{"formula": "ordered SnS0.75Se1.25", "sg": "#6", "case": "atomically thin sheet, 1 layer", "xc": "PET-OMAD-S+D3(BJ) (machine-learned potential)", "cleaving energy [J/m²]": 0.54}
{"formula": "ordered MoSe1.5Te0.5", "sg": "#8", "case": "atomically thin sheet, 2 layers", "xc": "PBE+D3(BJ)", "cleaving energy [J/m²]": 0.60}